Computed values

compound & space group & theory & remark & result \\
\hline
orthorhombic AgPSe & Pnma & MVS & - & electronic DOS in a window of about ±0.4 eV centered on the Fermi energy 0.101 states/eV per atom \\
CoAlPb & Pnma & PET-OMat-S (machine-learned potential) & without LO-TO splitting & highest Γ-point phonon frequency 294 cm-1 \\
trigonal HfP$_2$O$_6$F$_2$ & P$\bar{3}$m1 & mBEEF & - & m$_e$* 0.99 m_0 \\
InSbS3 & P3m1 & TASK & doubtful & m$_e$* 0.29 m_0 \\